ThGe2 (Cmcm): calculated and measured properties

Density
- experiment: 8.64 g/cm³ (ZrSi2 type, pycnometry)
- experiment: 8.66 g/cm³ (ZrSi2 type, X-ray)
- calculated, DFT (r2SCAN): 8.86 g/cm³